We ran HSE06 (partly with r2SCAN force constants) + T-matrix and Boltzmann transport on substitutional Se on the C site (Se<sub>C</sub>) in 3C-SiC (charge +1, 1 unpaired electron, no free-carrier scattering, 1e20 defects/cm³) (remark: the same calculation in r2SCAN missed its lab check on dopants that give free carriers; the defect's scattering is probably a little low; leaves out scattering by the defect's spin or reorientation; may not be converged in the phonon mesh) and found that its lattice thermal conductivity at 300 K with defect scattering from force-constant changes only is 352 W/m·K.